First-principles data

According to PBEsol on HSE06 geometries, Cu on In's site in bixbyite In2O3 (Ia-3) (charge +1, spin 3/2, on the In site with 6 O at a mean 2.18 Å, about C1 symmetry, nucleus: In with 5 O at 2.09 to 2.18 Å, 3.49 Å from the atom with the most spin) (remark: the ground state is unsure; not a gapped ground state in this method; the isotropic part lacks core polarization) has an isotropic part of the ¹¹⁵In hyperfine interaction of -53.0 MHz and an axial component of the ¹¹⁵In hyperfine tensor, (A∥ − a_iso)/2 of 0.72 MHz.